Q: What does DLPNO-CCSD(T)/CBS//B3LYP-D4 plus ωB97M-V/SMD solvation give for the aqueous cleavage of the Si-N bond of Si(NH2)2-NH in the ring Si(NH2)2NH(SiH2NH) (a cluster model of silicon nitride) by water (3 further explicit waters, in pure water, associative path) (remark: this method missed its lab check; the change with temperature is unreliable; ωB97M-V's Si-N barriers are far below those from measured etch rates)?
A: The log10 of the pseudo-first-order Eyring rate constant per bond in s⁻¹ at 80 °C in pure water is -0.8 and the log10 of the pseudo-first-order Eyring rate constant per bond in s⁻¹ at 160 °C in pure water is 0.2.